Simulation summary

compound	space group	method	Voigt–Reuss–Hill shear modulus [GPa]	Hill Young's modulus E$_H$ [GPa]	stiffness matrix element C11 [GPa]	stiffness matrix element C12 [GPa]	stiffness matrix element C13 [GPa]	stiffness matrix element C33 [GPa]
Zn$_3$InBiSe$_6$ (zinc indium bismuth selenide)	R3	SevenNet-0 (machine-learned potential)	11.53	30.52	53.87	32.28	14.24	39.28